Simulation summary

r²SCAN+rVV10 with HSE06 band edges predicts that P4/mmm K₂PtCl₄(100) deposited on R3̄m Bi₂Se₃(0001) has a valence band offset of K₂PtCl₄ with respect to Bi₂Se₃ of 0.284 eV and a conduction band offset of K₂PtCl₄ with respect to Bi₂Se₃ of 3.13 eV.

r²SCAN+rVV10 with HSE06 band edges gives F4̄3m CdTe(110) deposited on I4̄2d CuAlS₂(110) a valence band offset of CdTe with respect to CuAlS₂ of 0.584 eV and a conduction band offset of CdTe with respect to CuAlS₂ of -1.26 eV.

r²SCAN+rVV10 with HSE06 band edges gives P6₃/mmc MoTe₂(0001) deposited on P4/nmm LaOBr(001) a valence band offset of MoTe₂ with respect to LaOBr of 2.77 eV and a conduction band offset of MoTe₂ with respect to LaOBr of -1.04 eV.

r²SCAN+rVV10 with HSE06 band edges gives Cmcm Sr₂Ta₂O₇(010) deposited on Fd3̄m Si(100), fit 4 a valence band offset of Sr₂Ta₂O₇ with respect to Si of -3.32 eV and a conduction band offset of Sr₂Ta₂O₇ with respect to Si of -0.0738 eV.